DFT results

orthorhombic Al4GaSbAs4 (Imm2), 6 GPa; hybrid DFT (HSE06); theoretical minimum direct band gap: 1.350 eV
SrCaAuSb (F-43m), on the lattice of SrCaAuBi; rSCAN; theoretical minimum direct band gap: 0.731 eV
RbSc2Cl7 (Cmmm), -3% biaxial strain in the (001) plane; vdW-DF3-opt2; theoretical minimum direct band gap: 2.429 eV
rhombohedral BiNa7O6 (R3); DFT (LDA); theoretical minimum direct band gap: 1.401 eV
triclinic AlGaIn2Sb3As (P1); DFT (r2SCAN); theoretical minimum direct band gap: 0.497 eV
Ba4ClF7 (Pm); DFT (r2SCAN); theoretical minimum direct band gap: 6.728 eV
NaBiSe2 (R-3m); r2SCAN50; theoretical minimum direct band gap: 3.861 eV
rhombohedral ZnCdTe2 (R3m), +6.75% [1-100]/[0001] shear strain; DD-r2SCANH; theoretical minimum direct band gap: 1.677 eV
rhombohedral LuNaAs2O6 (R3); HISS; theoretical minimum direct band gap: 2.864 eV
tetragonal ScRbO2 (I-42d); evGW0@PBEsol; theoretical minimum direct band gap: 5.308 eV
monoclinic HgAg2GeS3Te (Cm), +3% (001) biaxial strain, out-of-plane dimension fixed; GW (G₀W₀@r2SCAN) (remark: doubtful); theoretical minimum direct band gap: 0.662 eV
orthorhombic AlGa2ScN4 (Amm2), +0.75% [100] uniaxial strain; WC; theoretical minimum direct band gap: 2.550 eV
ZnHgC4N4Se3S (P1); evGW0@r2SCAN; theoretical minimum direct band gap: 4.858 eV
trigonal Be5MgS2Te4 (P3m1), +1.5% [0001] uniaxial strain; hybrid DFT (HSE06); theoretical minimum direct band gap: 1.690 eV; E_strained − E_unstrained: 1.947 meV/atom; tension-positive uniaxial stress: 1.964 GPa
Ba3PtO4 (I4/mmm), -0.5% biaxial strain in the (001) plane; DD-r2SCANH; theoretical minimum direct band gap: 3.611 eV
triclinic AlPS3Se (P1), -0.8% isotropic strain within the (001) plane; PBEsol0; theoretical minimum direct band gap: 3.913 eV